Computed values

| Compound | Space group | Theory | Largest spin moment on one atom [μB] |
|---|---|---|---|
| KPrS2 | R-3m | HSE06 | 1.961 |